Simulation summary

crystal & symmetry & system & method & result & experiment \\
\hline
SbO & Pm-3m & - & r2SCAN & density 6.899 g cm⁻³; average nearest-neighbour interatomic distance 2.317 Å; a 4.633 Å; avg. NN distance at the Sb site (4 neighbors) 2.317 Å & - \\
half-Heusler magnesium silver antimonide & - & -1.2% biaxial strain in the (001) plane & PBEsol & density 6.269 g cm⁻³; average nearest-neighbour interatomic distance 2.796 Å; distance from antimony to the closest atom in its first coordination shell 2.796 Å; longest Sb bond length in the first coordination shell 2.796 Å; out-of-plane strain ε_⊥ for the (001) orientation 1.710 % & - \\
Ge6Si5C & P3m1 & - & PBEsol & density 4.117 g cm⁻³; average nearest-neighbour interatomic distance 2.296 Å; a 3.801 Å; lattice parameter c 18.96 Å; average first-shell bond length around the Ge site 2.368 Å & - \\
HfZrN2 & P-6m2 & - & PBEsol & density 10.40 g cm⁻³; average nearest-neighbour interatomic distance 2.285 Å; a 3.084 Å; lattice parameter c 5.772 Å; avg. NN distance at the Zr site (6 neighbors) 2.307 Å & - \\
titanium tantalum molybdenum silicide (Ti2TaMoSi4) & Pmm2, #25 & - & r2SCAN & density 6.731 g cm⁻³; average nearest-neighbour interatomic distance 2.612 Å; a 3.019 Å; cell length b 8.114 Å; lattice parameter c 4.884 Å; avg. NN distance at the Ta site (12 neighbors) 2.802 Å & - \\
silver niobium oxide & C2/c, #15 & - & PBE & density 4.795 g cm⁻³; average nearest-neighbour interatomic distance 1.929 Å; a 10.94 Å; cell length b 10.98 Å; lattice parameter c 6.569 Å; angle between the a and c axes of the conventional cell 119.1 ° & AgNbO3 (phase not stated): density 6.8 g/cm³ (theoretical (X-ray) density) \\
Hg4SSeTe2 & P4/mmm, #123 & - & PBE & density 9.230 g cm⁻³; average nearest-neighbour interatomic distance 2.905 Å; a 4.211 Å; lattice parameter c 11.86 Å; avg. NN distance at the Hg site (6 neighbors) 2.973 Å & - \\
copper monoselenide & P6_3/mmc, #194 & started as NiAs type & PBE+D3(BJ) & density 7.172 g cm⁻³; average nearest-neighbour interatomic distance 2.563 Å; a 3.819 Å; lattice parameter c 5.224 Å; shortest Cu nearest-neighbor distance 2.563 Å & CuSe (klockmannite (α), P63/mmc): density 5.99 g/cm³ \\
Ru4Ge3Pb & R3, #146 & - & PBEsol & density 11.30 g cm⁻³; average nearest-neighbour interatomic distance 2.500 Å; a 6.910 Å; lattice parameter c 8.838 Å; avg. NN distance at the Pb site (4 neighbors) 2.637 Å & - \\
cubic perovskite SrCoO3 & Pm-3m & spins alternating (001) planes & PBE & density 5.685 g cm⁻³; average nearest-neighbour interatomic distance 2.066 Å & SrCoO3 (perovskite, Pm-3m): density 5.605 g/cm³ (from unit-cell volume) \\
CdCo2SiO6 & P-3m1, #164 & - & PBEsol & density 5.967 g cm⁻³; average nearest-neighbour interatomic distance 1.876 Å; a 3.177 Å; lattice parameter c 11.28 Å; avg. NN distance at the Co site (5 neighbors) 1.852 Å & - \\
HfNb2N3 & P-3m1 & - & PBE & density 10.16 g cm⁻³; average nearest-neighbour interatomic distance 2.224 Å; a 3.152 Å; lattice parameter c 7.716 Å; avg. NN distance at the Hf site (6 neighbors) 2.238 Å & - \\
tungsten titanium tin sulfide (W2TiSnS8) & P-6m2, #187 & - & rev-vdW-DF2 & density 5.689 g cm⁻³; average nearest-neighbour interatomic distance 2.466 Å; a 3.312 Å; lattice parameter c 24.30 Å; avg. NN distance at the Ti site (6 neighbors) 2.436 Å & - \\
B1 hafnium mononitride & - & - & PBE & density 13.58 g cm⁻³; average nearest-neighbour interatomic distance 2.275 Å; a 4.549 Å; avg. NN distance at the Hf site (6 neighbors) 2.275 Å & density 13.94 g/cm³ (fcc), a = 4.52 Å (fcc) \\
NiGaZn2 intermetallic & P4/mmm, #123 & - & PBE & density 7.447 g cm⁻³; average nearest-neighbour interatomic distance 2.585 Å; a 2.741 Å; lattice parameter c 7.692 Å; avg. NN distance at the Ga site (12 neighbors) 2.875 Å & - \\
hafnia & P-3m1, #164 & - & PBE+D3(BJ) & density 8.364 g cm⁻³; average nearest-neighbour interatomic distance 2.099 Å; a 3.227 Å; lattice parameter c 4.633 Å; avg. NN distance at the O site (3 neighbors) 2.099 Å & HfO2 (phase not stated): density 10.108 g/cm³ (X-ray diffraction) \\